{"formula": "bare Cu(111)", "case": "one impact of a neutral 35 eV Ar atom, incident along the normal, aimed at a point 0.1 Å from the middle of the widest gap between the top atoms, on a line that passes 1.36 Å from Cu at the top and 1.47 Å from Cu at the top, slab at 0 K, depths below the host's highest atom, negative above it", "xc": "r2SCAN molecular dynamics", "remark": "one trajectory, not a mean", "potential energy change at 1 fs [eV]": -0.03, "potential energy change at 6 fs [eV]": 0.01, "potential energy change at 11 fs [eV]": 0.37, "potential energy change at 16.1 fs [eV]": 1.93, "potential energy change at 21.4 fs [eV]": 7.50, "potential energy change at 26.3 fs [eV]": 16.64}
{"formula": "Br-modified Mo(110) (1.2 Br nm⁻² added to the bare surface)", "case": "recoil ejection of MoBr from the surface, outward-normal kick to the whole MoBr group incl. shared ligands, 10 Mo-Mo and 2 Br-Mo bonds to the surface, Mo 2.09 Å below the highest atom, 0.84 nm² cell, 0 K, single trajectory at 9.467 eV recoil", "xc": "r2SCAN molecular dynamics", "potential energy change at 16.59 fs [eV]": 1.03, "potential energy change at 34.85 fs [eV]": 2.54, "potential energy change at 54.97 fs [eV]": 3.93, "potential energy change at 77.32 fs [eV]": 4.93, "potential energy change at 101.84 fs [eV]": 5.89, "potential energy change at 132.19 fs [eV]": 6.79}
{"formula": "rearranged form of bare monoclinic HfO2(001), then modified (added HCl: 5.7 per nm²)", "case": "recoil ejection of HfCl2 from the surface, single trajectory, E_recoil = 10.75 eV, HfCl2 with its bridging ligands kicked collectively along the outward normal, 5 Hf–O + 1 Cl–Hf bonds to the surface, Hf depth 2.20 Å below the top atom, cell area 1.06 nm², 0 K", "xc": "r2SCAN molecular dynamics", "remark": "may be off, as the trajectory didn't conserve energy well", "potential energy change at 19.3 fs [eV]": 1.47, "potential energy change at 38.8 fs [eV]": 2.75, "potential energy change at 62.8 fs [eV]": 4.63, "potential energy change at 92.03 fs [eV]": 4.90, "potential energy change at 130.54 fs [eV]": 7.09, "potential energy change at 196.28 fs [eV]": 7.85}
{"formula": "structurally rearranged amorphous Si3N4 surface bearing NH2 and NH groups", "case": "one impact of a neutral 5 eV H atom, perpendicular incidence, aimed 0.1 Å off the highest Si atom, path 0.60 Å from H (0.7 Å above the top) and 0.66 Å from N (at the top), substrate at 0 K, depths from the host's highest atom, positive downward, negative above", "xc": "r2SCAN molecular dynamics", "remark": "one trajectory, not a mean; a learned potential made the glass", "potential energy change at 0.3 fs [eV]": -0.01, "potential energy change at 2.3 fs [eV]": -0.01, "potential energy change at 4.4 fs [eV]": 0.06, "potential energy change at 6.4 fs [eV]": 0.65, "potential energy change at 8.5 fs [eV]": 2.14, "potential energy change at 8.9 fs [eV]": 2.21}
{"formula": "MoS2 monolayer with 2.9 added Cl atoms/nm²", "case": "recoil ejection of Cl from the surface, outermost Cl coordinated to 1 Mo of the surface, one run after a 3.439 eV kick straight out along the normal, lateral cell area 1.40 nm², 0 K", "xc": "r2SCAN molecular dynamics", "potential energy change at 14 fs [eV]": 0.88, "potential energy change at 27.08 fs [eV]": 1.71, "potential energy change at 47.06 fs [eV]": 2.37, "potential energy change at 71.87 fs [eV]": 2.59}
{"formula": "amorphous SiO2 with 2.1 OSiMe3 and 2.1 OH per nm²", "case": "one impact of a neutral 25 eV Ar atom, incident along the normal, aimed at a point 0.1 Å from the highest Si atom, on a line that passes 1.55 Å from H 1.8 Å above the top and 1.67 Å from H 1.9 Å above the top, slab at 0 K, depths below the host's highest atom, negative above it", "xc": "r2SCAN molecular dynamics", "remark": "the total energy wasn't well conserved; one trajectory, not a mean; a learned potential made the glass", "potential energy change at 49.1 fs [eV]": 11.30, "potential energy change at 72.6 fs [eV]": 11.85, "potential energy change at 94.1 fs [eV]": 11.31, "potential energy change at 115.6 fs [eV]": 13.28, "potential energy change at 156.4 fs [eV]": 14.56, "potential energy change at 400.2 fs [eV]": 10.67}
{"formula": "Si(100)-(2×1), with one Br on each dimer atom", "case": "one impact of a neutral 25 eV Xe atom, incident along the normal, aimed at a point 0.1 Å from the highest Si atom, on a line that passes 0.77 Å from Br 2.1 Å above the top and 0.10 Å from Si at the top, slab at 0 K, depths below the host's highest atom, negative above it", "xc": "r2SCAN molecular dynamics", "remark": "one trajectory, not a mean", "potential energy change at 1.3 fs [eV]": -0.02, "potential energy change at 11.6 fs [eV]": 0.00, "potential energy change at 22.3 fs [eV]": 0.43, "potential energy change at 33.3 fs [eV]": 2.99, "potential energy change at 45.8 fs [eV]": 9.54, "potential energy change at 48.8 fs [eV]": 9.86}